In experiments on WO3 (P21/c), the formation enthalpy is -201.45 kcal/mol, or -2.1839 eV/atom (298 K, yellow form).
Task: estimate the vdW-DF2 result for monoclinic WO3 (P21/c) (remark: doubtful: it includes the strain energy of another functional's geometry).
Answer: E_form -2.47 eV per atom